[r²SCAN] 3C-silicon carbide (#216), Cr_Si defect, charge +1, 1 unpaired electron: minimum principal value of the onsite force-constant tensor Φ_ii of the chromium atom = 22.4 eV/Å², intermediate principal value of the onsite force-constant tensor Φ_ii of the chromium atom = 22.4 eV/Å², on-site force constant of Cr along the stiffest direction = 29.9 eV/Å²